Formula & Theory & Remark & Energy change on moving the defect from bulk RuAl to the boundary (negative if energetically favourable) [eV] \\
\hline
diffusion of the interstitial C along the Σ9 (221)[1-10] symmetric tilt grain boundary in CsCl-type RuAl & PBEsol & not checked against measurements & -0.97 \\